{"compound": "Ag₆IrF₁₂", "space_group": "R3̄, #148", "method": "DFT-r2SCAN", "d ln μ/d ln V of the magnetic moment μ": 0.00, "modulus of hydrostatic compression [GPa]": 55.1}
{"compound": "CoPd₃", "space_group": "P4/mmm, #123", "method": "DFT-r2SCAN", "d ln μ/d ln V of the magnetic moment μ": -0.39, "modulus of hydrostatic compression [GPa]": 166}
{"compound": "TiAg₄", "space_group": "I4/m, #87", "method": "DFT-r2SCAN", "d ln μ/d ln V of the magnetic moment μ": 2.07, "modulus of hydrostatic compression [GPa]": 110}
{"compound": "Sr₁₂P₅N₂", "space_group": "C2/m, #12", "method": "r2SCAN+rVV10", "d ln μ/d ln V of the magnetic moment μ": -0.35, "modulus of hydrostatic compression [GPa]": 39.2}